When an O atom (in CO; bonded to C) of the adsorbed product of the step Mo(CO)6 → Mo(CO)5* + CO* on bare Cu(111) (coverage 1.14 per nm²) is calculated with RPBE ΔSCF on r²SCAN+rVV10 geometries (remark: its lab check passed, but had no case like this; the product may have lower forms), the core-level O 1s binding energy (from the Fermi level, calibrated to one measured line) is 531.32 eV.
When a surface O atom (bonded to Si, and to Si of the adsorbate; 0.1 Å above the adsorbate-free surface's top heavy atom) beside the adsorbed product of the step O-SiH(NMe2)2* + H → O-Si(NMe2)2* + H2 (earlier: SiH(NMe2)3 binds at O-H and loses NMe2 as HNMe2) on α-cristobalite SiO₂(101) surface with 4.9 single silanol groups per nm² (areal coverage of 0.61 per square nanometer) is calculated with r²SCAN ΔSCF on r²SCAN+rVV10 geometries (remark: its lab check passed, but had no case like this; the product may have lower forms), the core-level O 1s binding energy (from the vacuum level of the adsorbate-free surface, calibrated to one measured line) is 537.66 eV, the core-level O 1s binding-energy shift (relative to the substrate's own line) is -0.31 eV, the initial-state part of the O 1s shift (relative to the substrate's own line) is -0.09 eV and the final-state (screening) part of the O 1s shift (relative to the substrate's own line) is -0.22 eV.